Simulation summary

HgIn (R-3m) by PBE+D3 => N(E) within ~0.2 eV of EF 0.414 states/eV per atom, average electron speed at the Fermi level 12.15 10⁵ m/s
ZrTiO4 (Pmc21) by GGA-PBEsol => a-axis lattice constant 3.853 Å, b 9.356 Å, lattice parameter c 6.125 Å
CdO4Pb3 (P4mm, tetragonal), free-standing 2D crystal, 2 layers by LDA => calculated bandgap 1.33 eV
GeO4Si (Cmmm, orthorhombic), nitrogen-for-oxygen substitution (next to 1 Ge and 2 Si), under +2% of biaxial strain in the (001) plane ({001} on the underlying tetragonal axes), 6.25% N by GGA-PBEsol => total magnetization of the cell 1 μB
B2FeNi (010) surface (P21/m, monoclinic), 6.0 Å film by GGA-PBEsol => E_vac − EF 5.34 eV
PbBi (P4/mmm), (110) surface, 7.3 Å film by SevenNet-l3i5 (machine-learned potential) => surface formation energy 0.26 J m-2
GaInN2, thin (11-20)-oriented layer, about 8 Å thick (on the ordered crystal's own axes), with Y for the outermost In by r²SCAN => ionization potential 3.74 eV
N2NbSY (P-6m2, hexagonal) by HSE06@PBE => calculated lowest direct band-gap energy E_dir 1.440 eV
Bi2MnTe4 (R-3m, rhombohedral), neutral tellurium on the manganese site, 28-atom cell, from the pure elements by PET-OMat-S (machine-learned potential) (remark: doubtful: it includes the strain energy of another functional's geometry) => defect formation enthalpy ΔHf 1.41 eV
rock-salt hafnium nitride (001) surface (Fm-3m, cubic), 6.7 Å film by PET-MAD-S 1.6 (machine-learned potential) => surface formation energy 1.45 J m-2
CoRuSi4 (110) surface (C2/m, monoclinic), 10.7 Å film by MACE-MPA-0 (machine-learned potential) => surface formation energy 1.66 J m-2
NiRuSi4 (P4/mmm, tetragonal), platinum-for-ruthenium substitution, 1 in 4 by vdW-DF-cx => N(E) within ~0.4 eV of EF 0.281 states/eV per atom